First-principles data

trigonal Ge2MgSSe2 (P-3m1) / B1WC / calculated band gap 1.0 eV
trigonal caesium hexafluoroplatinate(IV) (P-3m1), strained +1.5% in shear between [1-100] and [11-20] / B3LYP / calculated band gap 5.0 eV
β-cristobalite silicon(IV) oxide (Fd-3m) / HSEsol / calculated band gap 7.2 eV; vs measured: SiO2 (quartz, P3121): band gap 9.0 eV (approximate)
orthorhombic hafnium(IV) oxide (Pmn21), strained +1.12% in shear between [100] and [010] / LDA / calculated band gap 3.6 eV; vs measured: unstrained HfO2 (phase not stated): band gap 5.5 eV (bulk)
C11b niobium disilicide, strained +2.25% in shear between [100] and [001] / PBEsol+DMFT / calculated band gap 0.0 eV; vs measured: unstrained NbSi2 (phase not stated): band gap 0 eV (metallic, no gap)
orthorhombic IrCr2SbO8 (Cmmm), keeping the IrCr2BiO8 lattice / MVS (remark: doubtful) / calculated band gap 0.0 eV
zinc-blende CdSe (F-43m) / HSEsol / calculated band gap 1.4 eV; vs measured: band gap 1.7 eV (sphalerite, 300 K, direct)
trigonal ordered WSe1.25Te0.75 (P3m1) / r²SCAN (remark: doubtful: the gap is so narrow that the bands may be crossed or inverted) / calculated band gap 0.1 eV